DFT results

formula	space group	system	theory	result
TaVPt14	P4/mmm, tetragonal	-	DFT (r2SCAN)	theoretical E_gap 0.0 eV
CaY2Ir9	R-3m, rhombohedral	-	DFT (r2SCAN)	Y 4d electron count per atom (filled states) 2.1; Y 4d-band center vs. E_F (occupied states) -2.74 eV; Ir 5d electron count per atom (filled states) 7.9; Ir 5d-band center vs. E_F (occupied states) -3.11 eV
CaAuGa2	Cmcm	-	DFT (r2SCAN)	bulk modulus B_0 76 GPa
K2SrSn4	C2/c	119Sn Mössbauer spectrum	DFT (r2SCAN)	average isomer shift relative to CaSnO3 or SnO2 2.31 mm/s
C8H2Cu2N12O	C2/c	-	r²SCAN+rVV10	G 11.4 GPa; Young modulus 29.7 GPa; Poisson ratio (ν) 0.31; volumetric mass density 2.16 g/cm^3; modulus of hydrostatic compression 24.6 GPa; A_U 2.3
C7H8BrNO2	P21/c	-	r²SCAN+rVV10	N 2p electron count per atom (filled states) 3.9; normalized first moment of the occupied N 2p projected density of states about the VBM -7.75 eV; Br 4p electron count per atom (filled states) 5.7; normalized first moment of the occupied Br 4p projected density of states about the VBM -0.43 eV
Sc3CuAu2In3	P-62m	-	DFT (r2SCAN)	ω_p 3.16 eV; Fermi velocity v_F (rms) 5.96 ×10⁵ m/s; ρ_0 × λ 30.1 ×10⁻¹⁶ Ω m²; min. plasma freq. 1.12 eV; highest plasma frequency ω_p in any direction 5.24 eV; resistivity scaling figure of merit ρλ for the best axis 11.1 ×10⁻¹⁶ Ω m²
NaMnCrF6	P321, trigonal	-	hybrid DFT (HSE06)	largest absolute integrated magnetization in any Mn atomic sphere 4.26 Bohr magnetons; largest absolute integrated magnetization in any Cr atomic sphere 2.44 Bohr magnetons
Ho3ONSe2	C2/m	-	DFT (r2SCAN)	V/N 20 Å³ per atom
Sr2(AsO4)Br	Pbcm, orthorhombic	-	DFT (r2SCAN)	electron effective mass for density of states calculations 0.42 m0; effective conduction band density of states (300 K) 6.8e+18 per cm³; ΔE to next CB 1.15 eV; effective mass of holes 1.9 m0; m*_DOS,h 7.2 m0; effective valence band density of states (300 K) 4.8e+20 per cm³
Cu8AuZn4	Pmm2, orthorhombic	-	DFT (r2SCAN)	formation energy from the elements 0.0 eV per atom
LaCu5Au7	Imm2, orthorhombic	-	DFT (r2SCAN)	shortest Cu–Cu distance 2.58 Å; nearest-neighbour Cu–Au distance 2.60 Å; nearest-neighbour La–Au distance 3.06 Å